First-principles data

Calculations on YAlGe (P-62m) with DFT (PBEsol) yield a formation energy of -0.65 eV per atom.
Calculations on InGa5BSb7 (R3m) with hybrid DFT (HSE06) yield a formation energy of -0.06 eV per atom.
With PBEsol+D3, we obtain for AsIS (P21/m) a formation energy of -0.47 eV per atom.
Calculations on ordered BaS0.25Se0.75 (P4/mmm) with PET-OMat-S (machine-learned potential) yield a formation energy of -2.05 eV per atom.
With DFT (LDA), we obtain for HNb2 (C222) a formation energy of -0.25 eV per atom.
With r2SCAN-L, we obtain for Hg3PbS3Te (Pmn21) (remark: doubtful: it includes the strain energy of another functional's geometry) a formation energy of -0.24 eV per atom.
Calculations on pyrite-type GeN2 (Pa-3) with PET-OMAD-S (machine-learned potential) yield a formation energy of 0.02 eV per atom.
Calculations on NaCl-type ScSe with hybrid DFT (HSE06) (remark: doubtful: it includes the strain energy of another functional's geometry) yield a formation energy of -1.74 eV per atom.
With PET-OMat-S (machine-learned potential), we obtain for ordered Cd0.2Zn0.8S (R3m) a formation energy of -0.77 eV per atom.
Calculations on AuW5 (Cmmm) with r2SCAN+SOC yield a formation energy of 0.30 eV per atom.
Calculations on Hg3SSe2 (Cc) with GAM yield a formation energy of -0.03 eV per atom.
Calculations on CaLi4N2 (I41/amd) with PET-OMAD-S (machine-learned potential) yield a formation energy of -0.56 eV per atom.
With DFT (LDA), we obtain for AlO4V (P2/c) a formation energy of -3.02 eV per atom.
Calculations on LiRhF4 (Cmmm) with rVV10 yield a formation energy of -2.15 eV per atom.
With optB86b-vdW, we obtain for Cl2O2Sr2Zn (I4/mmm) (remark: doubtful: it includes the strain energy of another functional's geometry) a formation energy of -2.52 eV per atom.
With r2SCAN-L, we obtain for AgAu2Cu (P4/mmm) a formation energy of -0.06 eV per atom.